{"compound": "Ba2FeLi", "space_group": "R3m", "method": "r²SCAN", "remark": "not the ground state", "crystallographic density D_x [g/cm³]": 3.398, "mean nearest-neighbor separation [Å]": 3.139, "lattice parameter a [Å]": 4.768, "lattice parameter c [Å]": 25.12, "average nearest-neighbor distance at the 3-coordinate Fe site [Å]": 2.753}
{"compound": "rhombohedral ZnTe", "space_group": "R3m, #160", "observed": "ZnTe (cubic, F-43m): density 5.67 g/cm³ (single crystal)", "method": "r²SCAN", "crystallographic density D_x [g/cm³]": 5.609, "mean nearest-neighbor separation [Å]": 2.646, "lattice parameter a [Å]": 4.313, "lattice parameter c [Å]": 53.21, "average nearest-neighbor distance at the 4-coordinate Te site [Å]": 2.647}
{"compound": "tetragonal TaCu2", "space_group": "I4/mmm, #139", "method": "r²SCAN", "crystallographic density D_x [g/cm³]": 12.46, "mean nearest-neighbor separation [Å]": 2.569, "lattice parameter a [Å]": 2.775, "lattice parameter c [Å]": 10.67, "average nearest-neighbor distance at the 12-coordinate Ta site [Å]": 2.747}
{"compound": "cubic Cs2CaGeCl6", "space_group": "Fm-3m, #225", "method": "HSE", "crystallographic density D_x [g/cm³]": 3.133, "mean nearest-neighbor separation [Å]": 2.900, "lattice parameter a [Å]": 10.78, "average nearest-neighbor distance at the 6-coordinate Ca site [Å]": 2.726}
{"compound": "HfTaAl2", "space_group": "Cmmm", "method": "r²SCAN", "crystallographic density D_x [g/cm³]": 9.829, "mean nearest-neighbor separation [Å]": 2.901, "lattice parameter a [Å]": 5.802, "unit-cell parameter b [Å]": 8.299, "lattice parameter c [Å]": 2.901, "average nearest-neighbor distance at the 12-coordinate Hf site [Å]": 2.912}
{"compound": "monoclinic Cs3RbCu2P2", "space_group": "Pm, #6", "method": "r²SCAN", "crystallographic density D_x [g/cm³]": 4.342, "mean nearest-neighbor separation [Å]": 2.892, "lattice parameter a [Å]": 6.317, "unit-cell parameter b [Å]": 6.244, "lattice parameter c [Å]": 7.005, "lattice angle β of the conventional cell [degrees]": 111.3}
{"compound": "TiIr2Zn", "space_group": "P4/mmm", "method": "r²SCAN", "crystallographic density D_x [g/cm³]": 14.68, "mean nearest-neighbor separation [Å]": 2.642, "lattice parameter a [Å]": 4.143, "lattice parameter c [Å]": 3.280, "average nearest-neighbor distance at the 12-coordinate Zn site [Å]": 2.738}
{"compound": "tetragonal Li2HgSiSe4", "space_group": "I-4, #82", "method": "HSE", "crystallographic density D_x [g/cm³]": 4.752, "mean nearest-neighbor separation [Å]": 2.400, "lattice parameter a [Å]": 5.914, "lattice parameter c [Å]": 11.16, "average nearest-neighbor distance at the 4-coordinate Hg site [Å]": 2.664}
{"compound": "orthorhombic InGaNAs", "space_group": "Pmn2_1, #31", "method": "r²SCAN", "crystallographic density D_x [g/cm³]": 6.063, "mean nearest-neighbor separation [Å]": 2.127, "lattice parameter a [Å]": 3.759, "unit-cell parameter b [Å]": 6.447, "lattice parameter c [Å]": 6.181, "average nearest-neighbor distance at the 4-coordinate As site [Å]": 2.460}
{"compound": "orthorhombic Zr2AlSi2", "space_group": "Immm, #71", "method": "r²SCAN", "crystallographic density D_x [g/cm³]": 5.137, "mean nearest-neighbor separation [Å]": 2.579, "lattice parameter a [Å]": 3.868, "unit-cell parameter b [Å]": 5.605, "lattice parameter c [Å]": 7.921, "average nearest-neighbor distance at the 15-coordinate Zr site [Å]": 3.105}
{"compound": "trigonal ordered ZnSe0.75Te0.25", "space_group": "P3m1, #156", "method": "r²SCAN", "crystallographic density D_x [g/cm³]": 5.374, "mean nearest-neighbor separation [Å]": 2.475, "lattice parameter a [Å]": 4.082, "lattice parameter c [Å]": 13.41, "average nearest-neighbor distance at the 4-coordinate Zn site [Å]": 2.506}
{"compound": "monoclinic CaFeO2", "space_group": "C2/m, #12", "method": "r²SCAN", "crystallographic density D_x [g/cm³]": 4.476, "mean nearest-neighbor separation [Å]": 2.078, "Fe–neighbour distance averaged over the 4 closest atoms [Å]": 1.937}
{"compound": "orthorhombic VNb2CN2", "space_group": "Amm2, #38", "method": "r²SCAN", "crystallographic density D_x [g/cm³]": 7.433, "mean nearest-neighbor separation [Å]": 2.162, "lattice parameter a [Å]": 2.792, "unit-cell parameter b [Å]": 8.739, "lattice parameter c [Å]": 5.068, "average nearest-neighbor distance at the 6-coordinate V site [Å]": 2.141}
{"compound": "hexagonal KGdPo2", "space_group": "P6_3/mmc, #194", "method": "GGA-PBEsol", "crystallographic density D_x [g/cm³]": 6.809, "mean nearest-neighbor separation [Å]": 3.269, "lattice parameter a [Å]": 4.551, "lattice parameter c [Å]": 16.70, "average nearest-neighbor distance at the 6-coordinate Gd site [Å]": 3.173}
{"compound": "cubic ordered Mg0.25Cd0.75O", "space_group": "P-43m, #215", "system": "under uniaxial strain of -1.5% in the [110] direction", "method": "HSE", "crystallographic density D_x [g/cm³]": 5.886, "mean nearest-neighbor separation [Å]": 2.062, "shortest O–neighbor distance in the first coordination shell [Å]": 1.983, "maximum first-shell bond length around oxygen [Å]": 2.193, "average transverse strain [%]": 0.564}
{"compound": "triclinic Bi2In2S3O3", "space_group": "P1, #1", "method": "r²SCAN", "crystallographic density D_x [g/cm³]": 6.362, "mean nearest-neighbor separation [Å]": 2.264, "lattice parameter a [Å]": 6.277, "unit-cell parameter b [Å]": 6.362, "lattice parameter c [Å]": 6.657, "O–neighbour distance averaged over the 4 closest atoms [Å]": 2.447}
{"compound": "trigonal MgCa2F6", "space_group": "P-31m, #162", "method": "r²SCAN", "crystallographic density D_x [g/cm³]": 3.007, "mean nearest-neighbor separation [Å]": 2.083, "lattice parameter a [Å]": 5.623, "lattice parameter c [Å]": 4.406, "average nearest-neighbor distance at the 6-coordinate Ca site [Å]": 2.255}
{"compound": "zinc-blende BeS", "space_group": "F-43m, #216", "system": "+3% equibiaxial strain in (001)", "observed": "unstrained BeS (cubic, F-43m): density 2.36 g/cm³ (298 K)", "method": "r²SCAN", "crystallographic density D_x [g/cm³]": 2.278, "mean nearest-neighbor separation [Å]": 2.136, "shortest Be–neighbor distance in the first coordination shell [Å]": 2.136, "maximum first-shell bond length around beryllium [Å]": 2.136, "out-of-plane strain ε_⊥ for the (001) orientation [%]": -2.440}
{"compound": "cubic MoAs2", "space_group": "Fd-3m, #227", "method": "r²SCAN", "crystallographic density D_x [g/cm³]": 2.618, "mean nearest-neighbor separation [Å]": 2.330, "lattice parameter a [Å]": 10.76, "average nearest-neighbor distance at the 2-coordinate As site [Å]": 2.330}
{"compound": "tetragonal CoCuSn4", "space_group": "P4/mmm, #123", "method": "r²SCAN", "crystallographic density D_x [g/cm³]": 8.037, "mean nearest-neighbor separation [Å]": 2.697, "lattice parameter a [Å]": 4.436, "lattice parameter c [Å]": 6.272, "average nearest-neighbor distance at the 8-coordinate Cu site [Å]": 2.746}
{"compound": "rhombohedral Ca2HgZnS4", "space_group": "R3m, #160", "method": "r²SCAN", "crystallographic density D_x [g/cm³]": 3.701, "mean nearest-neighbor separation [Å]": 2.530, "lattice parameter a [Å]": 4.179, "lattice parameter c [Å]": 42.21, "average nearest-neighbor distance at the 4-coordinate Ca site [Å]": 2.670}
{"compound": "wurtzite BeSe", "space_group": "P6_3mc, #186", "observed": "BeSe (sphalerite, F-43m): density 4.315 g/cm³", "method": "r²SCAN+D3(BJ)", "crystallographic density D_x [g/cm³]": 4.303, "mean nearest-neighbor separation [Å]": 2.223, "lattice parameter a [Å]": 3.622, "lattice parameter c [Å]": 5.977, "d_min(Be–any atom) [Å]": 2.223}
{"compound": "hexagonal Sc3GaO", "space_group": "P6_3/mmc, #194", "method": "r²SCAN", "crystallographic density D_x [g/cm³]": 4.420, "mean nearest-neighbor separation [Å]": 2.371, "lattice parameter a [Å]": 6.126, "lattice parameter c [Å]": 5.101, "d_min(Ga–any atom) [Å]": 3.063}
{"compound": "AgZn2AlSe2S2", "space_group": "Fmm2", "method": "r²SCAN", "crystallographic density D_x [g/cm³]": 4.610, "mean nearest-neighbor separation [Å]": 2.355, "lattice parameter a [Å]": 7.988, "unit-cell parameter b [Å]": 8.054, "lattice parameter c [Å]": 10.92, "Se–neighbour distance averaged over the 4 closest atoms [Å]": 2.479}
{"compound": "monoclinic HfZr2S2Se2Te2", "space_group": "Cm, #8", "method": "r²SCAN+D3(BJ)", "crystallographic density D_x [g/cm³]": 5.747, "mean nearest-neighbor separation [Å]": 2.654, "lattice parameter a [Å]": 14.91, "unit-cell parameter b [Å]": 3.778, "lattice parameter c [Å]": 8.972, "lattice angle β of the conventional cell [degrees]": 106.6}
{"compound": "tetragonal AuBiO4", "space_group": "I-4, #82", "method": "HSE", "crystallographic density D_x [g/cm³]": 7.924, "mean nearest-neighbor separation [Å]": 1.979, "lattice parameter a [Å]": 6.271, "lattice parameter c [Å]": 5.009, "average nearest-neighbor distance at the 4-coordinate Bi site [Å]": 2.020}
{"compound": "triclinic In3GaS2Se4", "space_group": "P1, #1", "method": "HSE", "crystallographic density D_x [g/cm³]": 4.673, "mean nearest-neighbor separation [Å]": 2.404, "lattice parameter a [Å]": 6.981, "unit-cell parameter b [Å]": 6.982, "lattice parameter c [Å]": 7.063, "Ga–neighbour distance averaged over the 4 closest atoms [Å]": 2.403}
{"compound": "Ag2Au2Br3Cl5", "space_group": "P1", "method": "r²SCAN+D3(BJ)", "crystallographic density D_x [g/cm³]": 5.556, "mean nearest-neighbor separation [Å]": 2.412, "lattice parameter a [Å]": 4.113, "unit-cell parameter b [Å]": 6.661, "lattice parameter c [Å]": 11.91, "mean nearest-neighbour distance of Cl [Å]": 2.316}
{"compound": "monoclinic TiPtS2Se2", "space_group": "C2/m, #12", "method": "r²SCAN+rVV10", "crystallographic density D_x [g/cm³]": 6.098, "mean nearest-neighbor separation [Å]": 2.453, "lattice parameter a [Å]": 13.32, "unit-cell parameter b [Å]": 3.543, "lattice parameter c [Å]": 5.970, "lattice angle β of the conventional cell [degrees]": 116.0}
{"compound": "rhombohedral Al3GaS3Se3", "space_group": "R3, #146", "method": "GGA-PBEsol", "crystallographic density D_x [g/cm³]": 4.253, "mean nearest-neighbor separation [Å]": 2.446, "lattice parameter a [Å]": 6.230, "lattice parameter c [Å]": 16.86, "average nearest-neighbor distance at the 6-coordinate Al site [Å]": 2.477}
{"compound": "Mo", "system": "under uniaxial strain of +1.5% in the [001] direction", "observed": "unstrained Mo (Im-3m): density 10220 kg/m³ (>99% pure)", "method": "r²SCAN", "crystallographic density D_x [g/cm³]": 10.11, "mean nearest-neighbor separation [Å]": 2.736, "shortest Mo–neighbor distance in the first coordination shell [Å]": 2.736, "maximum first-shell bond length around molybdenum [Å]": 2.736, "average transverse strain [%]": -0.357}
{"compound": "tetragonal BSi2As", "space_group": "I-42d, #122", "method": "r²SCAN", "crystallographic density D_x [g/cm³]": 3.631, "mean nearest-neighbor separation [Å]": 2.117, "lattice parameter a [Å]": 5.084, "lattice parameter c [Å]": 10.04, "average nearest-neighbor distance at the 4-coordinate As site [Å]": 2.389}